Computed values

With r²SCAN, we obtain for ScBiS3 in R3c (+0.8% uniaxial strain along [1-100]) (remark: without LO-TO splitting) a highest optical phonon frequency at Γ of 340 1/cm.

With MACE-MPA-0 (machine-learned potential), we obtain for AuAg3In2 in Amm2 (remark: without LO-TO splitting) a highest optical phonon frequency at Γ of 127 1/cm.

With rVV10, we obtain for trigonal In3Ga5Se5S3 in P3m1 (-0.75% (0001) biaxial strain) a cell volume per atom of 26 Å3/atom.

Calculations on rhombohedral Au3B2 in R-3c (cell parameters taken from Pt3B2) with r²SCAN yield a density of states within about 0.2 eV of the Fermi energy of 0.322 states/eV per atom.

Calculations on η-AuSn4 in Ccce (+1.6% strain applied along the [001] axis) with LDA yield a density of states within about 0.2 eV of the Fermi energy of 0.456 states/eV per atom.

Calculations on rhombohedral Pb4CdSTe4 in R-3m (at p = 6 GPa) with r²SCAN yield a softest optical mode frequency at q = 0 (negative if unstable) of 38.12 1/cm.

Calculations on cubic MgY3N in Pm-3m (-1.5% (001) biaxial strain) with LDA (VWN) (remark: doubtful: the average over energy may be far from the value at the Fermi level itself, and can even change the other way) yield a density of states within about 0.2 eV of the Fermi energy of 1.066 states/eV per atom.

Calculations on orthorhombic ZrMo3C2N2 in Pmmm (cell parameters taken from ZrNb3C2N2) with TM yield a density of states within about 0.2 eV of the Fermi energy of 0.687 states/eV per atom.

With PBEsol, we obtain for trigonal ordered MgS0.5Te0.5 in P3m1 (-3% [0001] uniaxial strain, lateral dimensions fixed) a softest optical mode frequency at q = 0 (negative if unstable) of 25.50 1/cm.

With PBEsol, we obtain for tetragonal CdZr3N4 in I4/mmm a cell volume per atom of 12 Å3/atom.

Calculations on orthorhombic Cs2VI3F in Immm (+3% [010] uniaxial strain, lateral dimensions fixed) with MS1 yield a net magnetic moment μ of 0.4 μB/atom.

Calculations on tetragonal In3AuAs4 in I-42m with r²SCAN yield a softest optical mode frequency at q = 0 (negative if unstable) of 44.52 1/cm.

With r²SCAN, we obtain for cubic HfAuAl in F-43m (+1% (001) biaxial strain) a cell volume per atom of 20 Å3/atom.

With r²SCAN, we obtain for La2MnO4 in I4/mmm a net magnetic moment μ of 0.0 μB/atom.

Calculations on tetragonal ordered HfZn0.5Cd0.5 in P4/mmm with r²SCAN yield a mass density of 11.54 g/cm^3, an average distance from each atom to its closest neighbor of 2.920 angstrom, a cell length a of 3.087 angstrom, a lattice constant c of 8.070 angstrom and a Cd-site bond length averaged over the 12 nearest neighbours of 3.087 angstrom.

With r²SCAN, we obtain for MgCdPb2P4 in I-4 a ΔHf of -0.1 eV per atom.